Calculated properties

compound & case & theory & remark & result \\
\hline
cyclo[CCCHCHCH] adsorbed on Ir(100) & - & optB88-vdW//rev-vdW-DF2 & the same calculation in rev-vdW-DF2 missed its lab check & formation energy with CH4(g) and H2(g) as reference states 4.77 eV \\
Ru(Me-amd)(CO) adsorbed on Ru(10-15) precovered with 11.8 O per nm² & 1.35 nm² cell, Me-amd: N,N'-dimethylacetamidinate & optB88-vdW//rev-vdW-DF2 & the same calculation in rev-vdW-DF2 missed its lab check on clean surfaces; the search may have missed a lower arrangement of the layer & formation energy E_f with respect to solid ruthenium and gaseous CH4, NH3, H2O and H2 5.25 eV \\
Rh(C2H4)2Cp adsorbed on Rh(211) precovered with 11.2 H per nm² & 1.78 nm² cell & RPBE//rev-vdW-DF2 & the same calculation in rev-vdW-DF2 missed its lab check on clean surfaces & formation energy (against Rh(C2H4)2Cp(g)) 0.72 eV; shift in adsorption energy vs. the clean surface (positive if weaker) 0.99 eV \\
Ti(CH3CH(CH3)O)2 adsorbed on Si/Ti-terminated C54-TiSi2(131) (axes a < b < c) & - & RPBE//rev-vdW-DF2 & the same calculation in rev-vdW-DF2 missed its lab check & E_form using solid Ti and CH4, H2O and H2 gases as references 1.54 eV \\
Zn substituting for Al near the a-Al2O3/a-In3GaZn2O8 interface & 0.3 Å into the amorphous Al2O3 from interface 1, at a site bonded to 4 O, Fermi level at the VBM of amorphous In3GaZn2O8, against hcp Zn and fcc Al & HISS & one site in one model; a hybrid's energy for a metal is a doubtful reference; not checked against measurements & formation energy of the +1 charge state 5.28 eV; formation energy of the 0 charge state 6.15 eV; formation energy of the -1 charge state 7.59 eV \\
surface-bound AlHI on aluminum-terminated NiAl(100) & - & rev-vdW-DF2 & this method missed its lab check; some starts fell apart, so it may be short-lived & formation energy with respect to solid Al and gas-phase HI -2.46 eV \\
substitutional C at the Si site near the interface between SiO2 and the polar faces of 4H-SiC & 1.3 Å into the amorphous SiO2 from interface 1, the Si face, (0001), of 4H-SiC against SiO2, at a site bonded to 4 O, Fermi level at the VBM of 4H-SiC, against graphite and Si & HSE06 & one site in one model; not checked against measurements & formation energy of the 0 charge state 6.04 eV \\
NH2 adsorbed on Mo(321) precovered with 6.3 Br per nm² & 1.11 nm² cell & RPBE//rev-vdW-DF2 & the same calculation in rev-vdW-DF2 missed its lab check on clean surfaces & formation energy with NH3(g) and H2(g) as reference states -0.61 eV; shift in adsorption energy vs. the clean surface (positive if weaker) 0.70 eV \\
CoCl adsorbed on Co/Si-terminated CoSi(100) precovered with 3.4 N(CH3)2 per nm² & 1.17 nm² cell & rev-vdW-DF2 & this method missed its lab check on clean surfaces & formation energy (reference species: Co(s), HCl(g), H2(g)) -1.19 eV; shift in adsorption energy vs. the clean surface (positive if weaker) -0.35 eV \\
Mo(PF3)2 surface species on tetragonal MoSi2(110) with Mo and Si in the outermost layer & - & r²SCAN+rVV10//rev-vdW-DF2 & the same calculation in rev-vdW-DF2 missed its lab check; a ligand is bound by another atom than usual & E_form using solid Mo and HF, PH3 and H2 gases as references -4.60 eV \\
an O vacancy near the interface of orthorhombic HfO2(100) on amorphous SiO2 & 4.5 Å into the orthorhombic HfO2 from interface 1, at a site bonded to 3 Hf, Fermi level at the VBM of orthorhombic HfO2, against O2 molecules & r2SCAN & one site in one model; a nearby site is lower; a lower state of another sort isn't counted; not checked against measurements & formation energy of the +2 charge state 0.44 eV \\
ZrF adsorbed on Al-terminated D023-ZrAl3(110) & - & RPBE//rev-vdW-DF2 & the same calculation in rev-vdW-DF2 missed its lab check & formation energy (reference species: Zr(s), HF(g), H2(g)) -2.11 eV \\